r²SCAN gives F1 O1 Rh1 (Pmn21) a formation energy of -1.3 eV per atom.

r²SCAN+rVV10 gives Be1 Cd2 Te3 (P61) a formation energy of -0.5 eV per atom.